Computed values

| compound | symmetry | system | functional | remark | result |
|---|---|---|---|---|---|
| gas-phase dissociative ionization e⁻ + Co(CO)2(NO)(SMe2) → Co(CO)(NO)(SMe2) + CO⁺ + 2 e⁻ | - | - | r²SCAN-D4//ωB97X-D3(BJ) | not checked against measurements | thermochemical threshold at 0 K 15.61 eV |
| rutile SnO2 | - | Cu_Sn, defect charge -1, spin moment 2 μ_B, concentration 1·10²⁰ cm⁻³, neglecting scattering by free electrons and holes | HSE06 (partly with r²SCAN force constants) + T-matrix and Boltzmann transport | the same calculation in r2SCAN missed its lab check on dopants that give free carriers; leaves out scattering by the defect's spin or reorientation | mean rate of pure mass-difference scattering of phonons by defects at 1.5 THz 0.16 ns⁻¹; mean rate of pure mass-difference scattering of phonons by defects at 2 THz 0.56 ns⁻¹; mean rate of pure mass-difference scattering of phonons by defects at 3 THz 3.6 ns⁻¹; mean rate of pure mass-difference scattering of phonons by defects at 4 THz 19 ns⁻¹; mean rate of pure mass-difference scattering of phonons by defects at 6 THz 36 ns⁻¹; mean rate of pure mass-difference scattering of phonons by defects at 8 THz 26 ns⁻¹ |
| SiO2-covered Si3N4 | - | Si atom (bonded to 4 N at 1.70 to 1.75 Å; 2.8 Å from the defect's centre; 6.2 Å into the amorphous Si3N4 from the other interface) at interstitial Si (charge +2; 6.8 Å into the amorphous Si3N4 from the interface) in a stack | PBEsol ΔSCF on HSE06 geometries | atoms' shifts narrowly missed their lab check; one small model of the interface; includes a wider rearrangement of the stack; a bond of the stack has broken; the frozen core made Si's shifts 12% too large in test molecules; not converged with the cell's size | Si 2p binding energy shift with respect to the same atom without the defect 0.28 eV; initial-state part of the defect-induced Si 2p BE shift (same atom, with vs. without the defect) 0.26 eV |
| [TiO(C6H4O2)(OH)2]²⁻ + C6H6O2 ⇌ [Ti(C6H4O2)2(OH)2]²⁻ + H2O in water | - | ligand, in any protonation state: catecholate | r²SCAN-D4/SMD//B3LYP-D4 with no outer waters | not checked against measurements, and ωB97M-V/SMD's mean absolute error on binding constants is 9.3 log units | base-10 logarithm of the equilibrium constant at 25 °C 11.7 |
| interstitial H near the interface of SiO2 on Si0.75Ge0.25(110) strained to Si | - | 9.5 Å into the Si0.75Ge0.25 from interface 2, bonded to 2 Si at charge +1, bonded to 1 Si at charge -1, Fermi level at the VBM of Si0.75Ge0.25, against H2 molecules | HISS | one site in one model; not checked against measurements | E_f (q = +1) 0.95 eV; E_f (q = 0) 1.93 eV; E_f (q = -1) 2.42 eV |
| MgZn3Se4 | P-43m | Li on Mg's site, an ordered alloy | HSE06 hybrid DFT | this charge state isn't settled | shortest Li–Se bond length, q = +1 2.35 angstrom; off-center displacement of Li (charge state +1) 0.42 angstrom; shortest Li–Se bond length, q = -1 2.47 angstrom; off-center displacement of Li (charge state -1) 0.01 angstrom |
| MgO | Fm-3m | V_Mg, total magnetic moment 2 μB for q = 0 and 1 μB for q = -1 | HISS + one-dimensional multiphonon theory with HSE06 coupling | the carrier changes its orbital on the way; from an extrapolated curve; near or past the s-wave limit, so it only shows fast capture; such values missed their lab check badly, and real capture can be far faster | direct MPE hole capture cross section at 300 K (initial charge -1) 3.7e-13 cm² |
| aqueous Si(OH)3-Si(GeH3)3 | - | before any attack on the bond shown by the dash | B3LYP-D4/C-PCM | - | Si–Si distance to the leaving group 2.329 angstrom |